Calculated properties

Formula  Case  Theory  Remark  Result
HF2⁻-induced cleavage of the Si-C bond of SiF3-CH2OH in water (cluster model of an as-deposited or plasma-treated low-k film)  microsolvated by 3 extra waters, 1 mol/L etchant, associative route  r2SCAN-D4/SMD//B3LYP-D4  this method missed its lab check; the change with temperature is unreliable  log10 of the Eyring rate per bond in s⁻¹ (80 °C, 1 mol/L of etchant) -1.3
P21/c monoclinic phase of Hf0.5Zr0.5O2 with Zn dopants at 3.12% of cation sites and charge-neutralizing O vacancies at 1.56% of sites  Zr16Hf15ZnO63 SQS supercell, one configuration, matched to the polar phase's (111) plane at +2% biaxial strain, own lowest-energy orientation  DFT-PBEsol  not checked against measurements  mean static permittivity (at fixed strain) 20.7; static permittivity normal to the film (at fixed strain, with its long axis at about 55° to the film's normal, its twofold axis at about 55° to the film's normal and the normal within its obtuse angle) 21.7; mean optical permittivity 5.26; lowest principal static permittivity (at fixed strain) 17.5; middle principal static permittivity (at fixed strain) 21.9; highest principal static permittivity (at fixed strain) 22.7